Q: What does DFT (r2SCAN) give for KC4N3 (R-3c, No. 167)?
A: The E_form is 0.09 eV per atom.

Task: estimate the Boltzmann equation in PET-MAD, on a structure that the potential relaxed and DFT didn't result for YBO3 (C2/c, No. 15) (temperature: 300).
Answer: fractional contribution of the wave-like channel to κph at T = 300 K from the BTE using a machine-learning potential (MLP) 7 %, Γ_4ph/Γ_total of heat-carrying modes (300 K, BTE, ML potential) 4 % and mean free path above which phonons carry half of the heat at 300 K (Boltzmann transport, machine-learned potential) 49.7 nm

Task: estimate the the Bethe-Salpeter equation for an X-ray absorption spectrum (on r²SCAN's bands) result for BeC2H6 (Ibam).
Answer: Bethe–Salpeter Be 1s photoabsorption cross section at the lowest-energy peak 10.8 Mb

Q: What does DFT (r2SCAN) give for ThIrSb (P6_3mc, No. 186)?
A: The r2SCAN electron-phonon resistivity at 300 K in the lowest-resistivity direction is 72.71 μΩ-cm, the r2SCAN electrical resistivity anisotropy ratio (max/min) is 1.31, the electrical resistivity due to phonon scattering at 77 K, calculated with Ziman's formula and the r2SCAN functional is 17.83 μΩ-cm, the phonon-limited temperature coefficient of resistivity α (r2SCAN, 300 K) is 0.34 % per K, the Drude relaxation time at 300 K (r2SCAN) is 13.5 fs and the ħω_p (r²SCAN) is 2.14 eV.

Task: estimate the r²SCAN's bands with HSE06's correction to the gap (with spin-orbit coupling) result for Sc2S2BrCl (Pmm2).
Answer: calculated Eg with SOC (negative values indicate band overlap) 3.00 eV

Q: What does DFT (r2SCAN) give for SrGa2AsH2 (P1, No. 1)?
A: The mean atomic volume is 18.9 Å^3/atom.

Task: estimate the DFT (r2SCAN) result for Hf2Zr2CN3 (R-3m, No. 166).
Answer: calculated density 10.18 g/cm3, E_compound − E_competing phases 49 meV atom⁻¹, atomization energy per atom 7.47 eV per atom and Fermi-level density of states 0.29 per eV per atom

Task: estimate the hybrid DFT (HSE06) result for NaMoO3F (P2_1/m, No. 11).
Answer: E_form -2.22 eV per atom